Simulation summary

DFT-PBEsol run on Cu2ZnO4 in Fd-3m finished: magnetization M = 0.48 μB/atom
DFT (LDA) run on tetragonal RhNb in #123, Pb at the Nb position (PbNb), site fraction 1/16 finished: density of states within about 0.4 eV of the Fermi energy = 0.823 states/eV per atom
r²SCAN+rVV10 run on orthorhombic V5B6 in #65 finished: density of states within about 0.4 eV of the Fermi energy = 0.354 states/eV per atom
DFT-r2SCAN run on ZrCuSn in P-6m2, As substituting for Sn, 1 in 12 finished: ΔE_sub = -0.50 eV
HSE06+D3 run on orthorhombic Ga2S3 (gallium sesquisulfide) in #36, 2D sheet, 2 layers thick finished: electron affinity χ = 4.35 eV
DFT-PBEsol run on monoclinic In5Cu2Sr in #12, (001) face, 4.0 Å thin film finished: density of states within about 0.2 eV of the Fermi energy = 0.884 states/eV per atom
DFT-PBEsol run on orthorhombic La5Ge2Te in #69, neutral Te vacancy (VTe), 32 atoms/cell finished: density of states within about 0.4 eV of the Fermi energy = 1.116 states/eV per atom
DFT-r2SCAN run on monoclinic AlGa3BAs5 in #8, Si at the Ga position (SiGa) (site 2 of 3), site fraction 1/15 finished: ΔE_sub = 1.53 eV